DFT results

Calculations on Mg3Zn3Al4N8 in C2 with PBE0 yield a calculated electronic band gap of 3.96 eV. With PBEsol, we obtain for ordered Al$_{0.75}$Ga$_{0.25}$N in Pm$\bar{3}$m, #221 (at a pressure of 3 GPa) an average volume per atom of 8.5 Å³ per atom.